First-principles data

When a sheet of ZrPI is calculated with r2SCAN+rVV10 (remark: doubtful), the ionization energy is 6.75 eV.

When orthorhombic SnSiO₄ (C222₁, No. 20) is calculated with HSE06@PBE, the calculated widest gap near the Fermi level is 4.824 eV and the calculated gap between filled and empty levels is 4.824 eV.

We ran PET-OMat-S (machine-learned potential) on orthorhombic MoFeP (Pnma, No. 62) and found that its energy of formation is -0.61 eV/atom.

We ran HSE06 on a 2D slab of Pt₄TeS₃Se₄ (remark: doubtful) and found that its electron affinity is 4.28 eV.

We ran PBE on the (100) surface of Pd2Co3NiO6 (C2/m) (21.4 Å film) (remark: doubtful) and found that its density of states within about 0.2 eV of the Fermi level is 0.320 states/eV per atom.

We ran PET-MAD-S 1.6 (machine-learned potential) on rhombohedral Na₃Ag₂Cl₅ (R3̄m, No. 166) and found that its energy of formation is -1.52 eV/atom.

We ran PBE+D3(BJ) on a sheet of Ga2SeS (R3m) (3 layers) (remark: doubtful) and found that its ionization energy is 5.90 eV.

When monoclinic Bi₃SbTe₆ (Cm, No. 8) is calculated with PBE+D3(BJ), the mean spacing of the layers is 10.07 Å.

When monoclinic In₆Ga₂Te₃Se₅ (Pm, No. 6) is calculated with r2SCAN+D3(BJ), the lattice constant a is 7.053 Å, the lattice constant b is 4.060 Å, the lattice constant c is 17.17 Å, the density is 5.424 g/cm³, the mean distance to the nearest neighbour is 2.633 Å and the β of the conventional cell is 90.05 °.

We ran r2SCAN on a neutral O monovacancy (site 5 of 6) in orthorhombic Pb₃ZrTi₂O₉ (Pmm2, No. 25) (pure-element reservoirs, 30-atom supercell) and found that its defect formation energy is 5.67 eV.

When the (101̄0) hexagonal LiC₆ surface (P6/mmm, No. 191) (slab thickness = 3.7 Å) is calculated with PBEsol, the mean distance to the nearest neighbour is 1.466 Å, the distance between the film's outermost nuclei is 2.354 Å and the shortest distance between two atoms is 1.288 Å.

We ran PBE+D3 on the (112̄0) trigonal MgCdZn₂O₄ surface (P3m1, No. 156) (slab thickness = 6.6 Å) and found that its ionization energy is 5.64 eV.

We ran LDA on a 2D slab of monoclinic TiSn₂Se₆ (C2/m, No. 12) (2-layer slab) and found that its work function is 5.92 eV.

We ran PBE on the (110) tetragonal TiTaRu₂ surface (P4/mmm, No. 123) (slab thickness = 4.4 Å) and found that its work function is 4.30 eV.

When monoclinic Zr₄TiC₅ (C2/m, No. 12) is calculated with vdW-DF-C09 (remark: doubtful), the density of states within about 0.4 eV of the Fermi level is 0.149 states/eV per atom.

We ran LDA on orthorhombic TiCoNi₂Si₂ (Pmc2₁, No. 26) and found that its lattice constant a is 3.467 Å, its lattice constant b is 6.846 Å and its lattice constant c is 5.884 Å.

When N substituting for O (next to 2 Ge and 1 Si) in GeSiO4 (Cmmm) (under -1% of biaxial strain in the (001) plane ({001} on the underlying tetragonal axes), 6.25% N) is calculated with PBE0@PBE, the calculated gap between filled and empty levels is 3.245 eV, the net spin moment of the cell is 1 μB and the largest spin moment on one atom is 0.283 μB.

We ran PBEsol on trigonal Ga₄P₃N (P3m1, No. 156) (remark: doubtful: it includes the strain energy of another functional's geometry) and found that its energy of mixing from GaN and GaP in the P63mc structure is 181.5 meV/atom.

When ZnCd2Hg3Te6 (P1) is calculated with HSEsol (remark: doubtful: it includes the strain energy of another functional's geometry), the energy of mixing from ZnHgTe2 and CdHgTe2 in the Cm structure is 1.515 meV/atom.

When the (100) surface of HfNbNO3 (P21) (14.9 Å film) is calculated with r2SCAN, the electron affinity is 4.36 eV.

When tetragonal Be₆MnFeCo₂Zn₆ (I4̄2m, No. 121) is calculated with PBE (remark: doubtful: it includes the strain energy of another functional's geometry), the energy of mixing from Be3MnCoZn3 and Be3FeCoZn3 in the P-4m2 structure is -2.178 meV/atom.

When a Ga atom occupying a Zn lattice site in rhombohedral ZnSiSb₂ (R3m, No. 160) (1/7 substitution) is calculated with PBE+D3(BJ), the density of states within about 0.4 eV of the Fermi level is 0.231 states/eV per atom.

We ran PBEsol on a (001) slab of reidite (zirconium silicate) (slab thickness = 13.1 Å) and found that its mean distance to the nearest neighbour is 1.735 Å, its distance between the film's outermost nuclei is 12.16 Å and its shortest distance between two atoms is 1.658 Å.

When a Sb atom occupying a Se lattice site (site 1 of 2) in trigonal Ga₄TeSe₂S (P3m1, No. 156) (1/8 substitution) is calculated with PBEsol+D3(BJ), the calculated gap between filled and empty levels is 0.000 eV.